First-principles data

Task: estimate the HSE06 result for a regular Si-Si bond with added 2 H near the interface of Si4O5N2 on Si(001) (d_int = 1.0 Å (in Si, from interface #1)) (remark: one site in one model).
Answer: total spin magnetization in charge state 0 0.00 Bohr magnetons

Q: What does HSE06 give for Fe interstitial impurity inside a free-standing trigonal-prismatic (2H) MoTe2 monolayer (remark: such sites, shapes and spins missed their lab check)?
A: The total spin moment, charge state +2 is 2 Bohr magnetons, the distance from Fe to the nearest Mo atom, charge state q = +2 is 2.40 Å, the atomic charge of Fe by Bader partitioning, total charge +2 is 0.26 e, the total spin moment, charge state +1 is 3 Bohr magnetons, the distance from Fe to the nearest Mo atom, charge state q = +1 is 2.37 Å and the atomic charge of Fe by Bader partitioning, total charge +1 is 0.25 e.

Q: What does HSE06 give for an ordinary C–C bond in the vicinity of the interface of SiO2 with the polar surfaces of 4H-SiC (model 4) (1.1 Å into the 4H-SiC from interface 1, the Si face, (0001), of 4H-SiC against SiO2, at a site bonded to 1 C + 3 Si) (remark: one site in one model; the defect moves or rebonds away from this site)?
A: The total spin magnetization in charge state +1 is 1 Bohr magnetons, the d_min(C–C) across the vacancy, q = +1 is 1.58 Å and the largest local magnetic moment by Hirshfeld analysis, on C, charge state +1 is 0.57 Bohr magnetons.

Task: estimate the HSE06 result for interstitial O near the interface of amorphous SiO2 on amorphous InGaZnO4 (3.2 Å into the amorphous InGaZnO4 from interface 2, bonded to 2 In + 1 O at charge +1, bonded to 3 In + 1 Zn at charge -2) (remark: one site in one model).
Answer: total spin magnetization in charge state -2 0.00 Bohr magnetons, minimum bond length at the O atom (O–In bond), charge state -2 2.085 Å and intrinsic atomic orbital (IAO) partial charge of O in charge state -2 -0.94 e

Task: estimate the HSE06 result for V_Si near the fully strained Si0.75Ge0.25/Si(001) heterointerface (in the Si0.75Ge0.25, 0.7 Å away from interface 1, site bonded to 1 germanium and 3 silicon atoms) (remark: one site in one model).
Answer: total spin magnetization in charge state -2 0.00 Bohr magnetons and d_min(Si–Si) across the vacancy, q = -2 2.59 Å

Q: What does HSE06 give for Si-for-S substitution in a freestanding 2H-phase WS2 monolayer (remark: such sites, shapes and spins missed their lab check)?
A: The total spin moment, charge state +1 is 3 Bohr magnetons, the distance from Si to the nearest W atom, charge state q = +1 is 2.52 Å, the atomic charge of Si by Bader partitioning, total charge +1 is 0.20 e, the distance from Si to the nearest W atom, charge state q = 0 is 2.37 Å, the atomic charge of Si by Bader partitioning, total charge 0 is 0.41 e and the total spin moment, charge state -1 is 1 Bohr magnetons.

Q: What does HSE06 give for defect complex V_O + 2 H near the heterointerface of an amorphous Al2O3 film on amorphous InGa3Zn2O8 (at a depth of 0.3 Å in amorphous InGa3Zn2O8 from interface 1) (remark: one site in one model)?
A: The total spin magnetization in charge state 0 is 0.00 Bohr magnetons.

Task: estimate the HSE06 result for Pd-for-Mo substitution in a freestanding 2H-phase MoS2 monolayer (remark: such sites, shapes and spins missed their lab check).
Answer: total spin moment, charge state +2 0.0 Bohr magnetons, distance from Pd to the nearest S atom, charge state q = +2 2.32 Å, atomic charge of Pd by Bader partitioning, total charge +2 0.28 e, total spin moment, charge state +1 1 Bohr magnetons, distance from Pd to the nearest S atom, charge state q = +1 2.31 Å and atomic charge of Pd by Bader partitioning, total charge +1 0.30 e

Q: What does HSE06 give for near-interfacial V_O defect with one S atom added, a-HfO2 on a-In3GaZn2O8 (at a depth of 0.5 Å in amorphous In3GaZn2O8 from interface 1) (remark: one site in one model)?
A: The total spin magnetization in charge state +4 is 0.00 Bohr magnetons, the minimum bond length at the S atom (S–O bond), charge state +4 is 1.507 Å and the intrinsic atomic orbital (IAO) partial charge of S in charge state +4 is 0.91 e.

Q: What does HSE06 give for Ag on W's site in free-standing monolayer 2H-WSe2 (remark: the spin is unsure; such sites, shapes and spins missed their lab check)?
A: The total spin moment, charge state +1 is 2 Bohr magnetons, the total spin moment, charge state 0 is 5 Bohr magnetons, the total spin moment, charge state -1 is 4 Bohr magnetons and the total spin moment, charge state -2 is 3 Bohr magnetons.

Q: What does HSE06 give for interstitial O near the interface of amorphous Al2O3 on amorphous InGaZn4O7 (5.4 Å into the amorphous Al2O3 from interface 2, bonded to 1 O at charge +2, bonded to 4 Al at charge -2) (remark: one site in one model; its depth differs with its charge)?
A: The total spin magnetization in charge state -2 is 0.00 Bohr magnetons, the minimum bond length at the O atom (O–Al bond), charge state -2 is 1.795 Å and the intrinsic atomic orbital (IAO) partial charge of O in charge state -2 is -0.87 e.

Task: estimate the HSE06 result for an O vacancy in the near-interface region of crystalline monoclinic HfO2(001) on amorphous SiO2 (0.2 Å into the monoclinic HfO2 from interface 1, at a site bonded to 2 Hf + 1 Si) (remark: one site in one model).
Answer: total spin magnetization in charge state -2 0.00 Bohr magnetons, shortest interatomic distance across the vacant site, Si-Hf, for charge state q = -2 2.88 Å and largest local magnetic moment by Hirshfeld analysis, on Hf, charge state -2 0.08 Bohr magnetons

Task: estimate the HSE06 result for a lone Au adatom on free-standing Cairo-pentagonal monolayer PdS2 (remark: such sites, shapes and spins missed their lab check).
Answer: total spin moment, charge state +1 0.0 Bohr magnetons, distance from Au to the nearest S atom, charge state q = +1 2.25 Å, height of the Au atom above the outermost atomic plane (q = +1) 2.07 Å, atomic charge of Au by Bader partitioning, total charge +1 0.28 e, total spin moment, charge state 0 1 Bohr magnetons and distance from Au to the nearest S atom, charge state q = 0 2.40 Å

Task: estimate the HSE06 result for interstitial O near the SiO2/Si(110) interface (d = 0.3 Å into Si from interface 1, 3-fold Si coordination for q = +2, 2-fold for q = 0) (remark: one site in one model).
Answer: total spin magnetization in charge state 0 0.00 Bohr magnetons, minimum bond length at the O atom (O–Si bond), charge state 0 1.616 Å and intrinsic atomic orbital (IAO) partial charge of O in charge state 0 -0.89 e

Q: What does HSE06 give for an O vacancy with added SH near the a-Al2O3/a-InGaZnO4 interface (at a depth of 0.6 Å in amorphous Al2O3 from interface 1) (remark: one site in one model; the passivant doesn't stay bonded at the defect)?
A: The total spin magnetization in charge state +4 is 1 Bohr magnetons and the largest local magnetic moment by Hirshfeld analysis, on S, charge state +4 is 0.50 Bohr magnetons.

Task: estimate the HSE06 result for interstitial H near the interface of orthorhombic Hf0.5Zr0.5O2(100) on amorphous SiO2 (0.9 Å into the amorphous SiO2 from interface 1, bonded to 1 O at charge +1, bonded to 1 Si at charge -1) (remark: one site in one model; the H stays a proton, with its electrons on the stack's own atoms).
Answer: total spin magnetization in charge state 0 1 Bohr magnetons, minimum bond length at the H atom (H–O bond), charge state 0 1.006 Å, intrinsic atomic orbital (IAO) partial charge of H in charge state 0 0.40 e and largest local magnetic moment by Hirshfeld analysis, on Zr, charge state 0 0.56 Bohr magnetons

Q: What does RPBE-D3(0) on r2SCAN+rVV10 geometries give for one N atom on free-standing pristine monolayer 1H-WS2 (at the transition state for passing through) (remark: bonds of the sheet break open)?
A: The total spin magnetic moment is 1 Bohr magnetons.

Task: estimate the HSE06 result for aluminum ad-atom on a free-standing GaSe sheet one layer thick (remark: such sites, shapes and spins missed their lab check).
Answer: total spin moment, charge state +2 1 Bohr magnetons, distance from Al to the nearest Se atom, charge state q = +2 2.52 Å, height of the Al atom above the outermost atomic plane (q = +2) 1.30 Å, atomic charge of Al by Bader partitioning, total charge +2 1.48 e, total spin moment, charge state +1 0.0 Bohr magnetons and distance from Al to the nearest Se atom, charge state q = +1 2.94 Å

Task: estimate the HSE06 result for a C3≡Si• dangling bond near the Al2O3/4H-SiC(0001) interface (0.9 Å inside 4H-SiC from interface 1, Al2O3/4H-SiC on the (0001) Si face) (remark: one site in one model).
Answer: total spin magnetization in charge state 0 1 Bohr magnetons, minimum bond length at the Si atom (Si–C bond), charge state 0 1.872 Å, intrinsic atomic orbital (IAO) partial charge of Si in charge state 0 0.79 e and largest local magnetic moment by Hirshfeld analysis, on Si, charge state 0 0.57 Bohr magnetons

Task: estimate the HSE06 result for a-Al2O3/a-SiO2 interface with a nearby oxygen vacancy (z = 0.6 Å into a-Al2O3 (z = 0 at interface 1), bonding neighbors: 1 Al, 1 Si) (remark: one site in one model).
Answer: total spin magnetization in charge state 0 0.00 Bohr magnetons and shortest interatomic distance across the vacant site, Si-Al, for charge state q = 0 2.39 Å

Q: What does HSE06 give for a complex of one oxygen vacancy and 2 additional hydrogen atoms near the boundary between an amorphous Al2O3 film and bixbyite-phase In2O3(001) (at a depth of 0.1 Å in amorphous Al2O3 from interface 1) (remark: one site in one model; the passivant doesn't stay bonded at the defect; its depth differs with its charge)?
A: The total spin magnetization in charge state +2 is 0.00 Bohr magnetons.

Q: What does HSE06 give for an O vacancy near the interface of amorphous HfO2 on amorphous InGa3Zn2O8 (2.0 Å into the amorphous HfO2 from interface 1, at a site bonded to 3 Hf + 1 Zn) (remark: one site in one model)?
A: The total spin magnetization in charge state +2 is 0.00 Bohr magnetons and the shortest interatomic distance across the vacant site, Hf-Zn, for charge state q = +2 is 3.13 Å.

Q: What does HSE06 give for interstitial H near the HfO2/Si(001) interface (7.9 Å into the Si from interface 2, the lower (001) face of Si against HfO2, bonded to 2 Si at charge +1, bonded to 1 Si at charge -1) (remark: one site in one model; its depth differs with its charge)?
A: The total spin magnetization in charge state +1 is 0.00 Bohr magnetons, the minimum bond length at the H atom (H–Si bond), charge state +1 is 1.593 Å and the intrinsic atomic orbital (IAO) partial charge of H in charge state +1 is -0.13 e.

Task: estimate the HSE06 result for Ir-for-Pt substitution in a freestanding 1T-phase PtS2 monolayer (remark: such sites, shapes and spins missed their lab check).
Answer: total spin moment, charge state +1 2 Bohr magnetons, distance from Ir to the nearest S atom, charge state q = +1 2.30 Å, atomic charge of Ir by Bader partitioning, total charge +1 0.71 e, total spin moment, charge state 0 1 Bohr magnetons, distance from Ir to the nearest S atom, charge state q = 0 2.36 Å and atomic charge of Ir by Bader partitioning, total charge 0 0.75 e